DFT results

compound	space group	case	method	remark	result	measured
Co3Ir	Pmm2	-	LDA	-	net magnetization 1.18 μ_B/atom	-
YCI	-	ultrathin sheet, +1.2% biaxial strain in its plane	PBE	-	average nearest-neighbor distance ⟨dNN⟩ 2.265 Å; vertical distance between the top and bottom atoms 6.883 Å; shortest C nearest-neighbour distance 1.325 Å; longest C–neighbour distance in the first coordination sphere 1.325 Å	-
WCo7	Pmm2	+1.5% biaxial strain in the (100) plane, other dimensions held	PBE	-	average nearest-neighbor distance ⟨dNN⟩ 2.501 Å; shortest Co nearest-neighbour distance 2.470 Å; longest Co–neighbour distance in the first coordination sphere 2.674 Å	-
Mg2Cd2ZnHgTe6	P1	-	PBE0	doubtful: it includes the strain energy of another functional's geometry	energy relative to the C2 ordering with 50% unlike pairs -0.012 meV per atom	-
trigonal selenium	P3121	+1% uniaxial strain along [11-20]	PBE+D3+SOC	doubtful: it relaxed to a cell whose proportions differ from the given one's by over 8%	average electron effective mass 0.08 m₀	-
Li4TeO5	P-1	-1.5% biaxial strain in the (010) plane	PBE	-	direction-averaged hole mass mh (harmonic mean) 2.210 m₀	-
Y3Ga2Al3N8	P3m1	-	PET-MAD-S 1.6 (machine-learned potential)	-	volume per atom 13.4 Å^3/atom	-
PbGe3Se3Te	P4/mmm	-	MACE-MPA-0 (machine-learned potential)	without LO-TO splitting	ω_max(Γ) 149 cm⁻¹	-
MoSiC2	Ima2	-	PBE	-	formation energy 0.31 eV per atom	-
SnZnO2	Cm	at 12 GPa	r2SCAN	doubtful: this method may have relaxed the cell to another structure than the given one	enthalpy relative to the R-3m phase -239.6 meV per atom	-
RuNiAl2	Fm-3m	-	PET-MAD-S 1.6 (machine-learned potential)	-	volume per atom 12.5 Å^3/atom	-
orthorhombic sodium hydroxide	-	+4.5% biaxial strain in the (001) plane, other dimensions held	PBEsol+D3(BJ)	-	direction-averaged hole mass mh (harmonic mean) 1.359 m₀	-
BiSbS2I2	Pmn21	+0.5% uniaxial strain along [100]	PBE+D3(BJ)	-	volume per atom 29.4 Å^3/atom	-
Ti2GaAl	Cmmm	-	PBEsol	-	density of states within about 0.2 eV of the Fermi energy 0.831 states/eV per atom; Fermi-surface average of vF 3.278 10⁵ m/s; G_Hill 72.08 GPa; aggregate Young's modulus Y (VRH) 181.7 GPa; Voigt-Reuss-Hill Poisson ratio ν_VRH 0.260; polycrystalline longitudinal sound velocity 6.568 km s⁻¹	-
Mg2CdZn3Te6	P3m1	-	MACE-MPA-0 (machine-learned potential)	-	c44 13.21 GPa	-
MoS2	-	sheet	revPBE	-	E_vac − E_VBM 5.74 eV	-
TiSn2S4Se2	-	ultrathin sheet	WC	doubtful: the gap is so narrow that the bands may be inverted	direction-averaged hole mass mh (harmonic mean) 0.303 m₀	-
Cs3Bi (cesium bismuthide)	Fm-3m	at 2 GPa	PBE	-	average electron effective mass 0.15 m₀	-
half-Heusler LuPtBi	-	-	PBE	-	density of states within about 0.2 eV of the Fermi energy 0.062 states/eV per atom	-
wurtzite cadmium selenide	P63mc	+1.5% shear strain between [11-20] and [1-100]	PBEsol	-	strain energy Es 0.264 meV per atom; τ 0.198 GPa	-
Cd3S2Te	P3m1	-1% biaxial strain in the (0001) plane	Stillinger-Weber (force field)	-	volume per atom 27.2 Å^3/atom	-
PdAuSn8	C222	+3% uniaxial strain along [010]	LDA	-	cell parameter a 6.350 Å; cell parameter along the b axis 11.79 Å; unit-cell parameter c 6.368 Å; ρ 8.732 g cm⁻³; average nearest-neighbor distance ⟨dNN⟩ 2.780 Å; shortest Pd nearest-neighbour distance 2.773 Å	-
MgSiO3	R32	-	HSE06@PBE	-	calculated minimum direct energy gap 6.987 eV	MgSiO3 (enstatite, Pbca): band gap = 8.8 eV (300 K, normal-incidence specular reflectance)
cubic perovskite yttrium orthoaluminate	-	-	PW91	doubtful: it includes the strain energy of another functional's geometry	total energy with respect to the R-3c structure 103.3 meV per atom	-